DFT results

polar orthorhombic (Pca21) HfO2 with In on 6.25% of the cation sites and compensating vacancies on 1.56% of the O sites, clamped to the polar phase's (001) plane at +2% biaxial strain, in its own lowest orientation, one quasi-random Hf30In2O63 cell by HSE06 on r2SCAN+rVV10 geometries (remark: not checked against measurements) → highest filled level relative to the polar Pca21 film's (aligned at the anions) -0.02 eV, lowest empty level relative to the polar Pca21 film's (aligned at the anions) 0.02 eV
barium-doped HfO2, antipolar orthorhombic phase (Pbca), 6.25% of cation sites doped, 3.12% of oxygen sites vacant as compensation, coherent with the (001) plane of the polar phase at -2% biaxial strain, in its own most stable orientation, one SQS supercell (Hf30Ba2O62) by HSE06 on r2SCAN+rVV10 geometries (remark: not checked against measurements) → highest filled level relative to the polar Pca21 film's (aligned at the anions) -0.20 eV, lowest empty level relative to the polar Pca21 film's (aligned at the anions) 0.03 eV
HfO2:La (6.25 cat%) in the monoclinic P21/c phase with compensating V_O on 1.56% of sites, coherent with the (111) plane of the polar phase at +2% biaxial strain, in its own most stable orientation, one SQS supercell (Hf30La2O63) by HSE06 on r2SCAN+rVV10 geometries (remark: not checked against measurements) → highest filled level relative to the polar Pca21 film's (aligned at the anions) -0.06 eV, lowest empty level relative to the polar Pca21 film's (aligned at the anions) 0.01 eV